{"compound": "sinoite (Si2N2O)", "system": "fluorine on the oxygen site next to phosphorus on the silicon site, C1 geometry, q = 0", "method": "PBEsol at r2SCAN's lattice", "bond length F-Si (at the defect) [Å]": 1.592}
{"compound": "4H-SiC", "system": "fluorine on the carbon site next to scandium on the silicon site, 4H polytype, -1 charge state, C1 symmetry", "method": "DFT-r2SCAN", "bond length F-Si (at the defect) [Å]": 1.608, "net spin moment [μB]": 1}
{"compound": "zinc-blende Si0.5Ge0.5", "system": "phosphorus on the germanium site next to a fluorine interstitial, ordered alloy, q = 0, C3v", "method": "HSE06 at r2SCAN's lattice", "bond length F-Si (at the defect, 64-site cell, one k-point) [Å]": 1.762, "mean distance from P to 3 Si neighbours (for the defect's P, 64-site cell, one k-point) [Å]": 2.338}